[r²SCAN] rhombohedral Al1 Pd4 Y1 Zn2 in R-3m, rhombohedral: unscreened free-carrier plasma energy ħω_p = 6.04 eV, smallest principal value of unscreened ħω_p = 4.87 eV, first (lowest) plasmon energy = 12.57 eV, −ε′/ε″ (633 nm) = 0.86, solar absorptance of an opaque sample = 32 %, luminous transmittance of a 10 nm thick film = 42 %
[r²SCAN] MgIrIn in Pmmm: unscreened free-carrier plasma energy ħω_p = 6.42 eV, smallest principal value of unscreened ħω_p = 5.45 eV, first (lowest) plasmon energy = 12.66 eV, −ε′/ε″ (633 nm) = 0.31, solar absorptance of an opaque sample = 42 %, luminous transmittance of a 10 nm thick film = 59 %
[r²SCAN] tetragonal La2 Pt3 Si4 Zn1 in P-4m2, tetragonal: unscreened free-carrier plasma energy ħω_p = 4.65 eV, smallest principal value of unscreened ħω_p = 2.58 eV, first (lowest) plasmon energy = 15.86 eV, solar absorptance of an opaque sample = 45 %, luminous transmittance of a 10 nm thick film = 31 %, width of the photon-energy range with hyperbolic dispersion = 0.00 eV
[r²SCAN] trigonal C2 Ge2 Ta3 Ti1 in P3m1, trigonal: unscreened free-carrier plasma energy ħω_p = 4.60 eV, smallest principal value of unscreened ħω_p = 3.66 eV, first (lowest) plasmon energy = 21.55 eV, solar absorptance of an opaque sample = 42 %, luminous transmittance of a 10 nm thick film = 26 %, width of the photon-energy range with hyperbolic dispersion = 0.00 eV
[r²SCAN] BaMg3Ni in Pm-3m: unscreened free-carrier plasma energy ħω_p = 3.35 eV, first (lowest) plasmon energy = 9.73 eV, solar absorptance of an opaque sample = 51 %, luminous transmittance of a 10 nm thick film = 25 %, mean interband ε″ (800–2500 nm) = 12
[r2SCAN+rVV10] monoclinic As2 La4 P1 Se1 in P2/m, monoclinic: unscreened free-carrier plasma energy ħω_p = 3.33 eV, first (lowest) plasmon energy = 1.05 eV, width Δ(ħω) of the transparency band above the plasmon = 0.38 eV, solar absorptance of an opaque sample = 67 %, luminous transmittance of a 10 nm thick film = 50 %, width of the photon-energy range with hyperbolic dispersion = 0.00 eV
[r²SCAN] monoclinic Au3 La2 Rh2 in C2/m, monoclinic: unscreened free-carrier plasma energy ħω_p = 3.12 eV, smallest principal value of unscreened ħω_p = 2.66 eV, first (lowest) plasmon energy = 11.05 eV, solar absorptance of an opaque sample = 46 %, luminous transmittance of a 10 nm thick film = 22 %, width of the photon-energy range with hyperbolic dispersion = 0.00 eV
[r²SCAN] tetragonal Co5 Ge7 in I4mm, tetragonal: unscreened free-carrier plasma energy ħω_p = 2.46 eV, smallest principal value of unscreened ħω_p = 1.90 eV, first (lowest) plasmon energy = 19.77 eV, solar absorptance of an opaque sample = 49 %, luminous transmittance of a 10 nm thick film = 24 %, width of the photon-energy range with hyperbolic dispersion = 0.01 eV